Computed values

PBEsol gives tetragonal intermetallic MoCo$_{8}$ (I4/mmm) a ΔE$_{f}$ of 0.04 eV/atom.
r2SCAN predicts that monoclinic BaSrCaB$_{2}$O$_{6}$ (Cm) has an average electronic part of the relative permittivity of 3.127 and a static refractive index n(0) averaged over directions of 1.768.
PET-MAD-S 1.6 (machine-learned potential) predicts that Si4GeSn3 (Cmm2) has a lowest zone-center optical phonon frequency (negative if imaginary) of 63.20 cm-1.
HLE17 gives tetragonal intermetallic Y$_{3}$Co$_{2}$Ga (P4/mmm) (-1.5% isotropic strain within the (001) plane) a density of states within about 0.2 eV of the Fermi energy of 0.514 states/eV per atom, a spin polarization near the Fermi level of -6.86 % and a highest spin moment of any atom of 1.488 Bohr magnetons.
HSE06+D3(BJ) predicts that Ca2SCl2 (P-3m1) has a ΔE$_{f}$ of -2.61 eV/atom.
HSE06 predicts that Ba2CaTaO6 (C2/m) has a density of states within about 0.2 eV of the Fermi energy of 0.737 states/eV per atom.
HSE06 gives V2In2N (R-3m) a V/N of 15.6 Å^3/atom.
HSE06 predicts that rhombohedral GeSc$_{2}$STe$_{3}$ (R3m) (-1% isotropic strain within the (0001) plane) has a calculated E$_{g}$ of 0.00 eV.
HSE06 gives orthorhombic intermetallic Cu$_{3}$In$_{4}$ (Cmmm) (remark: doubtful: it includes the strain energy of another functional's geometry) a ΔE$_{f}$ of 0.02 eV/atom.
PBEsol predicts that Y3AsBi2 (P-3m1) has an elastic tensor component C$_{33}$ of 100.4 GPa, an elastic tensor component C$_{44}$ of 56.41 GPa, a Poisson's ratio (Hill) of 0.263, a polycrystalline longitudinal sound velocity of 3.937 km/s, a S-wave velocity of the polycrystalline material of 2.233 km/s and a θ$_{D}$^el of 243.5 K.
PBEsol gives Sn4SSeTe2 (R-3m) a G$_{Hill}$ of 30.89 GPa, a Young's modulus (Voigt–Reuss–Hill average) of 77.39 GPa, an elastic tensor component C$_{11}$ of 92.71 GPa, an elastic tensor component C$_{12}$ of 26.80 GPa, an elastic tensor component C$_{13}$ of 39.78 GPa and an elastic tensor component C$_{33}$ of 72.05 GPa.
PET-MAD-S 1.6+D3(BJ) (machine-learned potential) predicts that Sb2S2Se (R-3m) has a lowest zone-center optical phonon frequency (negative if imaginary) of 56.89 cm-1.